Calculated properties

- Ta(NH3)F5 adsorbed on N-terminated ε-TaN(10-11): optB88-vdW//rev-vdW-DF2 (remark: the same calculation in rev-vdW-DF2 missed its lab check; some starts fell apart, so it may be short-lived) formation energy referenced to solid Ta and gas-phase HF, NH$_3$ and H$_2$ -10.44 eV
- Mo(C6H6) adsorbed on Mo(110): optB88-vdW//rev-vdW-DF2 (remark: the same calculation in rev-vdW-DF2 missed its lab check) formation energy, ΔE$_{form}$, using solid Mo, CH$_4$ gas and H$_2$ gas as references 5.02 eV
- CN(ads) on Ti$_5$Si$_3$(0001) with Si/Ti termination: RPBE//rev-vdW-DF2 (remark: the same calculation in rev-vdW-DF2 missed its lab check; the program warned about an electronic state) reaction energy to form it from the gases CH$_4$, NH$_3$ and H$_2$ 1.11 eV
- F_i in amorphous InGaZnO$_4$ with a low mass density of 5.24 g/cm³, at a site where it rests at charge -1 as a fluoride ion, with F bonded to Zn at 2.01 Å, In at 2.16 Å, Fermi level at the conduction band minimum, against ½F2: r²SCAN (remark: a learned potential made the glass; not checked against measurements; one site in one model) E$_f$ (q = -1) -3.57 eV
- Ti(CH3)2Cp adsorbed on N/Ti-terminated TiN(100): RPBE//rev-vdW-DF2 (remark: the same calculation in rev-vdW-DF2 missed its lab check) formation energy, ΔE$_{form}$, using solid Ti, CH$_4$ gas and H$_2$ gas as references 7.16 eV
- near-interface oxygen vacancy in a-SiO$_2$/a-InGaZnO$_4$, structural model 2, 4.4 Å into the amorphous InGaZnO4 from interface 2, at a site bonded to 1 Ga + 1 In + 1 Zn, Fermi level at the VBM of amorphous InGaZnO4, against O2 molecules: HSE (remark: one site in one model; a nearby site is lower; a lower state of another sort isn't counted; not checked against measurements) E$_f$ (q = +1) 1.09 eV
- cyclic surface species cyclo[C(C)CCHCHCH] on the mixed nickel/silicon-terminated NiSi(111) face: rev-vdW-DF2 (remark: this method missed its lab check; the surface itself rearranges) energy of formation from CH$_4$(g) and H$_2$(g) 7.19 eV
- an O vacancy near the interface of amorphous Al2O3 on amorphous InGaZnO4, 2.0 Å into the amorphous Al2O3 from interface 2, at a site bonded to 2 Al, Fermi level at the VBM of amorphous InGaZnO4, against O2 molecules: r²SCAN (remark: one site in one model; not checked against measurements) E$_f$ (q = +1) 4.06 eV, E$_f$ (q = 0) 6.12 eV
- interstitial O in amorphous In-Ga-Zn oxide (In:Ga:Zn = 1:3:6), at a site where it rests at charge 0 as a peroxide ion, with O bonded to Ga at 1.92 Å, Zn at 2.23 Å, and O bonded to Ga at 1.92 Å, Ga at 1.94 Å, Fermi level at the conduction band minimum, against ½O2: HSE06 (relaxed in HSE06) (remark: a learned potential made the glass; not checked against measurements, and a related check on crystals missed; one site in one model) E$_f$ (q = 0) 1.12 eV, E$_f$ (q = -2) -1.42 eV
- interstitial O in a non-crystalline In-Ga-Zn mixed oxide (In:Ga:Zn = 2:3:1 by moles of metal), at a site where it rests at charge 0 as a peroxide ion, with O bonded to Ga at 1.97 Å, In at 2.33 Å, In at 2.58 Å, and O bonded to In at 2.29 Å, In at 2.43 Å, Fermi level at the conduction band minimum, against ½O2: HSE (remark: a learned potential made the glass; not checked against measurements, and a related check on crystals missed; a single hole may be bound too weakly; one site in one model) E$_f$ (q = -1) 0.05 eV
- Ru(OH)* on Ru(0001): rev-vdW-DF2 (remark: this method missed its lab check) formation energy, ΔE$_{form}$, using solid Ru, H$_2$O gas and H$_2$ gas as references 0.50 eV
- Ti(CH3NCH2)(N(CH3)2)2Cp adsorbed on Al-terminated Al3Ti(110): optB88-vdW//rev-vdW-DF2 (remark: the same calculation in rev-vdW-DF2 missed its lab check) formation energy referenced to solid Ti and gas-phase CH$_4$, NH$_3$ and H$_2$ 8.31 eV